compound & space group & theory & heat of formation [eV atom⁻¹] \\
\hline
CaMg$_5$Cu$_2$ & Immm, No. 71 & r²SCAN & 0.0 \\